First-principles data

Compound, Space group, Theory, Shortest interatomic distance [Å]
Ga4ZnNi, "C2/m, No. 12", GGA-PBEsol, 2.373
Bi3SbSe2Te4, "Cm, No. 8", GGA-PBEsol, 2.749
monoclinic tricobalt tetraselenide, -, GGA-PBE, 2.342
Pt3S2Se4, "Cm, No. 8", LDA, 2.393
Sc3In2N5, C2/m, GGA-PBEsol, 2.209
ZrTiSiGe, P21/m, GGA-PBEsol, 2.497
NiRuSi2, "P21, No. 4", GGA-PBEsol, 2.352
ordered TiSi0.5Ge0.5, "C2/m, No. 12", GGA-PBEsol, 2.592
ZnMg2O3, "C2/m, No. 12", GGA-PBEsol, 2.091
ordered PbSe0.2Te0.8, "C2/m, No. 12", GGA-PBE, 3.154
ZnCu3Ce2, "Cm, No. 8", GGA-PBEsol, 2.487
MoTiHf2C4, "C2/m, No. 12", GGA-PBEsol, 2.182